{"compound": "a-InGaZnO (In:Ga:Zn = 5:1:3)", "system": "O atom (bonded to 1 In and 2 Zn at 1.90 to 2.05 Å), quenched sample no. 5, free of defects", "method": "r²SCAN with semicore states", "remark": "such values missed their lab check; a learned potential made the glass", "C_Q (e²qQ/h) of ¹⁷O [MHz]": 4.45}
{"compound": "a-InGaZnO (In:Ga:Zn = 1:4:1)", "system": "O atom (bonded to 3 Ga; 3.17 Å from the defect) at interstitial H (charge -1; as a hydroxyl; nearest metals Ga at 2.4 Å, Zn at 2.4 Å, Ga at 2.5 Å, Ga at 2.5 Å and In at 2.8 Å)", "method": "HSE06 on r²SCAN geometries", "remark": "such values missed their lab check; a learned potential made the glass; metals trap two of the electrons, and in HSE06 such forms are almost never as stable as charge +1", "C_Q (e²qQ/h) of ¹⁷O [MHz]": 5.63}
{"compound": "amorphous InZnO_x (In/Zn = 2/1)", "system": "O atom (bonded to 3 In and 1 Zn; 2.74 Å from the defect) at an O vacancy with one H 2.5 Å away (charge -1; as H on metal; the missing O was bonded to 4 In; the metals nearest to the vacant site are In at 1.6 Å, In at 1.9 Å, In at 2.4 Å, In at 2.6 Å and Zn at 3.6 Å)", "method": "HSE06 on r²SCAN geometries", "remark": "such values missed their lab check; a learned potential made the glass; it may ionize in a larger cell; metals trap two of the electrons, and in HSE06 such forms are almost never as stable as charge +1", "C_Q (e²qQ/h) of ¹⁷O [MHz]": -3.19}
{"compound": "amorphous InGaO_x (In/Ga = 1/5)", "system": "O atom (bonded to 3 Ga; 3.82 Å from the defect) at interstitial H (charge -1; as H on metal; nearest metals Ga at 1.9 Å, In at 1.9 Å, Ga at 3.0 Å, Ga at 3.2 Å and Ga at 3.5 Å)", "method": "r2SCAN", "remark": "such values missed their lab check; a learned potential made the glass; usually not the lowest form at this charge", "C_Q (e²qQ/h) of ¹⁷O [MHz]": 4.82, "quadrupole asymmetry parameter η": 0.53}
{"compound": "amorphous InGaO_x (In/Ga = 1/1)", "system": "O atom (bonded to 3 In and 1 Ga at 2.02 to 2.33 Å), quenched sample no. 6, free of defects", "method": "LAK on r²SCAN geometries", "remark": "such values missed their lab check; a learned potential made the glass", "C_Q (e²qQ/h) of ¹⁷O [MHz]": 1.95}
{"compound": "a-Ga2O3", "system": "O atom (bonded to 3 Ga; 3.61 Å from the defect) (the lower in coupling of 2 such) at interstitial H (charge -1; as a hydroxyl; nearest metals Ga at 2.4 Å, Ga at 2.6 Å, Ga at 3.0 Å, Ga at 3.4 Å and Ga at 3.4 Å)", "method": "r2SCAN", "remark": "such values missed their lab check; a learned potential made the glass; metals trap two of the electrons; includes a lasting rearrangement of the glass", "C_Q (e²qQ/h) of ¹⁷O [MHz]": 5.59, "quadrupole asymmetry parameter η": 0.29}
{"compound": "amorphous GaZnO_x (Ga/Zn = 1/1)", "system": "O atom (bonded to 2 Ga and 1 Zn; to 2 Ga and 2 Zn without the defect; 2.72 Å from the defect) at an O vacancy (charge 0; the missing O was bonded to 4 Zn; nearest metals Zn at 1.8 Å, Zn at 1.8 Å, Zn at 1.9 Å, Zn at 3.0 Å and Ga at 3.3 Å)", "method": "HSE06 on r²SCAN geometries", "remark": "such values missed their lab check; a learned potential made the glass", "C_Q (e²qQ/h) of ¹⁷O [MHz]": -3.59}
{"compound": "amorphous GaZnO_x (Ga/Zn = 1/2)", "system": "O atom (bonded to 2 Ga and 1 Zn at 1.84 to 1.91 Å), quenched sample no. 4, free of defects", "method": "r²SCAN with semicore states", "remark": "such values missed their lab check; a learned potential made the glass", "C_Q (e²qQ/h) of ¹⁷O [MHz]": 3.67}
{"compound": "amorphous GaZnO_x (Ga/Zn = 2/1)", "system": "O atom (bonded to 1 Ga and 2 Zn at 1.80 to 1.93 Å), quenched sample no. 8, free of defects", "method": "r²SCAN with semicore states", "remark": "such values missed their lab check; a learned potential made the glass; the sign means little, as η is near 1", "C_Q (e²qQ/h) of ¹⁷O [MHz]": -3.86}
{"compound": "amorphous InGaO_x (In/Ga = 1/2)", "system": "O atom (bonded to 3 Ga; 2.65 Å from the defect) at interstitial H (charge -1; as H on metal; nearest metals Ga at 1.5 Å, Ga at 2.5 Å, Ga at 3.0 Å, Ga at 3.1 Å and Ga at 3.3 Å)", "method": "r2SCAN", "remark": "such values missed their lab check; a learned potential made the glass; usually not the lowest form at this charge", "C_Q (e²qQ/h) of ¹⁷O [MHz]": 6.55, "quadrupole asymmetry parameter η": 0.26}
{"compound": "amorphous InZnO_x (In/Zn = 1/3)", "system": "O atom (bonded to 3 In and 1 Zn; to 2 In and 2 Zn without the defect; 3.14 Å from the defect) at an O vacancy (charge 0; the missing O was bonded to 3 In and 1 Zn; nearest metals In at 1.8 Å, In at 2.0 Å, Zn at 2.5 Å, In at 2.7 Å and In at 3.5 Å)", "method": "HSE06 on r²SCAN geometries", "remark": "such values missed their lab check; a learned potential made the glass; it may ionize in a larger cell", "C_Q (e²qQ/h) of ¹⁷O [MHz]": 2.43}
{"compound": "amorphous InZnO_x (In/Zn = 5/1)", "system": "O atom (bonded to 3 In and 1 Zn; 2.75 Å from the defect) at interstitial H (charge -1; as H on metal; nearest metals In at 1.9 Å, In at 2.0 Å, In at 2.8 Å, Zn at 3.0 Å and In at 3.2 Å)", "method": "r2SCAN", "remark": "such values missed their lab check; a learned potential made the glass; usually not the lowest form at this charge; includes a lasting rearrangement of the glass", "C_Q (e²qQ/h) of ¹⁷O [MHz]": 2.32, "quadrupole asymmetry parameter η": 0.63}
{"compound": "a-InGaZnO (In:Ga:Zn = 3:1:1)", "system": "O atom (bonded to 3 In and 1 Zn; 2.64 Å from the defect) at an O vacancy holding one H (charge +1; as H on metal; the missing O was bonded to 2 In and 2 Zn; nearest metals Zn at 1.7 Å, Zn at 1.8 Å, In at 2.5 Å, In at 2.7 Å and Zn at 3.6 Å)", "method": "r2SCAN", "remark": "such values missed their lab check; a learned potential made the glass", "C_Q (e²qQ/h) of ¹⁷O [MHz]": 1.61, "quadrupole asymmetry parameter η": 0.72}
{"compound": "a-InGaZnO (In:Ga:Zn = 3:2:1)", "system": "O atom (bonded to 1 In, 1 Ga and 1 Zn; 3.05 Å from the defect) at an O vacancy holding two H (charge +2; as one H on metal and a hydroxyl; the missing O was bonded to 2 In, 1 Ga and 1 Zn; nearest metals Zn at 1.8 Å, Ga at 1.9 Å, In at 2.8 Å, In at 2.8 Å and In at 3.2 Å)", "method": "r2SCAN", "remark": "such values missed their lab check; a learned potential made the glass", "C_Q (e²qQ/h) of ¹⁷O [MHz]": 5.76, "quadrupole asymmetry parameter η": 0.56}
{"compound": "a-InGaZnO (In:Ga:Zn = 2:3:1)", "system": "O atom (bonded to 1 In, 1 Ga and 1 Zn at 1.82 to 2.08 Å), quenched sample no. 3, free of defects", "method": "LAK on r²SCAN geometries", "remark": "such values missed their lab check; a learned potential made the glass", "C_Q (e²qQ/h) of ¹⁷O [MHz]": 4.16}
{"compound": "a-InGaZnO (In:Ga:Zn = 1:1:2)", "system": "O atom (bonded to 1 In, 1 Ga and 2 Zn; 2.81 Å from the defect) at an O vacancy (charge 0; the missing O was bonded to 1 In and 2 Zn; nearest metals Zn at 1.6 Å, Zn at 1.6 Å, In at 2.1 Å, Zn at 2.8 Å and In at 3.0 Å)", "method": "r2SCAN", "remark": "such values missed their lab check; a learned potential made the glass; the sign means little, as η is near 1", "C_Q (e²qQ/h) of ¹⁷O [MHz]": -3.45, "quadrupole asymmetry parameter η": 0.91}
{"compound": "a-InGaZnO (In:Ga:Zn = 2:1:2)", "system": "O atom (bonded to 1 In and 2 Ga; 1.97 Å from the defect) at interstitial H (charge +1; as a hydroxyl; nearest metals Zn at 2.5 Å, Zn at 2.5 Å, Ga at 2.5 Å, In at 2.7 Å and In at 3.2 Å)", "method": "LAK on r²SCAN geometries", "remark": "such values missed their lab check; a learned potential made the glass", "C_Q (e²qQ/h) of ¹⁷O [MHz]": 3.23}
{"compound": "amorphous In-Ga-Zn oxide (In:Ga:Zn = 1:3:6)", "system": "O atom (bonded to 1 In, 1 Ga and 1 Zn; 2.70 Å from the defect) at interstitial H (charge -1; as H on metal; nearest metals Zn at 1.7 Å, Ga at 1.9 Å, Ga at 2.8 Å, In at 2.8 Å and Zn at 2.9 Å)", "method": "HSE06 on r²SCAN geometries", "remark": "such values missed their lab check; a learned potential made the glass; usually not the lowest form at this charge", "C_Q (e²qQ/h) of ¹⁷O [MHz]": 3.81}
{"compound": "amorphous GaZnO_x (Ga/Zn = 5/1)", "system": "O atom (bonded to 3 Ga and 1 Zn; to 3 Ga without the defect; 2.80 Å from the defect) at an O vacancy holding one H (charge -1; as H on metal; the missing O was bonded to 3 Ga; nearest metals Ga at 1.6 Å, Ga at 1.7 Å, Ga at 2.1 Å, Ga at 3.2 Å and Ga at 3.6 Å)", "method": "LAK on r²SCAN geometries", "remark": "such values missed their lab check; a learned potential made the glass; metals trap two of the electrons", "C_Q (e²qQ/h) of ¹⁷O [MHz]": -3.21}
{"compound": "amorphous GaZnO_x (Ga/Zn = 1/5)", "system": "O atom (bonded to 4 Zn; 3.24 Å from the defect) at an O vacancy holding two H (charge 0; as two H on metals; the missing O was bonded to 4 Zn; nearest metals Zn at 1.6 Å, Zn at 2.1 Å, Zn at 2.1 Å, Zn at 2.7 Å and Zn at 3.5 Å)", "method": "HSE06 on r²SCAN geometries", "remark": "such values missed their lab check; a learned potential made the glass; includes a lasting rearrangement of the glass", "C_Q (e²qQ/h) of ¹⁷O [MHz]": 1.08}
{"compound": "a-InGaZnO (In:Ga:Zn = 2:1:3)", "system": "O atom (bonded to 1 In and 4 Zn; 2.83 Å from the defect) at interstitial H (charge -1; as H on metal; nearest metals Zn at 1.7 Å, Zn at 1.9 Å, Zn at 2.5 Å, Zn at 2.8 Å and Zn at 3.1 Å)", "method": "HSE06 on r²SCAN geometries", "remark": "such values missed their lab check; a learned potential made the glass; usually not the lowest form at this charge; includes a lasting rearrangement of the glass", "C_Q (e²qQ/h) of ¹⁷O [MHz]": 1.82}
{"compound": "amorphous InZnO_x (In/Zn = 1/2)", "system": "O atom (bonded to 1 In and 3 Zn; 3.24 Å from the defect) at an O vacancy with one H 3.9 Å away (charge -1; as H on metal; the missing O was bonded to 1 In and 3 Zn; the metals nearest to the vacant site are In at 1.7 Å, Zn at 1.8 Å, In at 2.4 Å, In at 2.5 Å and Zn at 3.2 Å)", "method": "HSE06 on r²SCAN geometries", "remark": "such values missed their lab check; a learned potential made the glass; it may ionize in a larger cell; metals trap two of the electrons, and in HSE06 such forms are almost never as stable as charge +1; includes a lasting rearrangement of the glass", "C_Q (e²qQ/h) of ¹⁷O [MHz]": -3.44}
{"compound": "amorphous InGaZnO4 of low density (5.53 g/cm³)", "system": "O atom (bonded to 2 In, 1 Ga and 1 Zn; 3.57 Å from the defect) at an O vacancy with one H 3.2 Å away (charge -1; as H on metal; the missing O was bonded to 3 In and 1 Ga; the metals nearest to the vacant site are Zn at 1.4 Å, In at 1.8 Å, In at 2.3 Å, Ga at 3.0 Å and Ga at 3.5 Å)", "method": "HSE06 on r²SCAN geometries", "remark": "such values missed their lab check; a learned potential made the glass; metals trap two of the electrons, and in HSE06 such forms are almost never as stable as charge +1; includes a lasting rearrangement of the glass", "C_Q (e²qQ/h) of ¹⁷O [MHz]": -1.82}
{"compound": "a-InGaZnO (In:Ga:Zn = 1:1:4)", "system": "O atom (bonded to 1 Ga and 2 Zn; to 1 In, 1 Ga and 2 Zn without the defect; 3.46 Å from the defect) at an O vacancy (charge +2; the missing O was bonded to 1 In, 1 Ga and 2 Zn; nearest metals Zn at 2.1 Å, Zn at 2.3 Å, Ga at 2.3 Å, In at 2.6 Å and Ga at 2.9 Å)", "method": "LAK on r²SCAN geometries", "remark": "such values missed their lab check; a learned potential made the glass", "C_Q (e²qQ/h) of ¹⁷O [MHz]": 2.00}
{"compound": "a-InGaZnO (In:Ga:Zn = 4:1:1)", "system": "O atom (bonded to 4 In at 2.05 to 2.39 Å), quenched sample no. 7, free of defects", "method": "r²SCAN with semicore states", "remark": "such values missed their lab check; a learned potential made the glass", "C_Q (e²qQ/h) of ¹⁷O [MHz]": 1.99}
{"compound": "a-InGaZnO (In:Ga:Zn = 1:2:1)", "system": "O atom (bonded to 1 In, 2 Ga and 1 Zn; 3.93 Å from the defect) at interstitial H (charge +1; as a hydroxyl; nearest metals Ga at 2.4 Å, Ga at 2.5 Å, Zn at 2.9 Å, In at 3.1 Å and Ga at 3.2 Å)", "method": "HSE06 on r²SCAN geometries", "remark": "such values missed their lab check; a learned potential made the glass", "C_Q (e²qQ/h) of ¹⁷O [MHz]": -2.26}
{"compound": "amorphous In-Ga-Zn oxide (In:Ga:Zn = 1:3:2)", "system": "O atom (bonded to 2 In, 1 Ga and 1 Zn; 3.43 Å from the defect) at an O vacancy (charge 0; the missing O was bonded to 2 In and 1 Ga; nearest metals In at 1.3 Å, In at 1.8 Å, Ga at 2.9 Å, Zn at 3.3 Å and Zn at 3.5 Å)", "method": "r2SCAN", "remark": "such values missed their lab check; a learned potential made the glass", "C_Q (e²qQ/h) of ¹⁷O [MHz]": -2.75, "quadrupole asymmetry parameter η": 0.49}
{"compound": "a-InGaZnO (In:Ga:Zn = 5:1:6)", "system": "O atom (of a hydroxyl; neighbours In at 2.06 Å (which has 6 O), In at 2.42 Å (5 O); H at 0.983 Å; 0.98 Å from the defect) at interstitial H (charge +1; as a hydroxyl; nearest metals Ga at 2.4 Å, In at 2.6 Å, Zn at 2.9 Å, In at 3.1 Å and In at 3.2 Å)", "method": "r2SCAN", "remark": "such values missed their lab check; a learned potential made the glass; the sign means little, as η is near 1", "C_Q (e²qQ/h) of ¹⁷O [MHz]": 5.48, "quadrupole asymmetry parameter η": 0.94}
{"compound": "amorphous In-Zn oxide (In:Zn = 1:1)", "system": "O atom (bonded to 2 In and 2 Zn at 1.98 to 2.23 Å), defect-free, quenched sample 5", "method": "r²SCAN with semicore states", "remark": "such values missed their lab check; a learned potential made the glass", "C_Q (e²qQ/h) of ¹⁷O [MHz]": -2.22}
{"compound": "a-InGaZnO (In:Ga:Zn = 10:1:1)", "system": "O atom (bonded to 3 In and 1 Ga; 2.98 Å from the defect) at interstitial H (charge +1; as a hydroxyl; nearest metals In at 2.6 Å, Ga at 2.7 Å, In at 2.7 Å, In at 3.3 Å and In at 3.4 Å)", "method": "LAK on r²SCAN geometries", "remark": "such values missed their lab check; a learned potential made the glass; includes a lasting rearrangement of the glass", "C_Q (e²qQ/h) of ¹⁷O [MHz]": -1.58}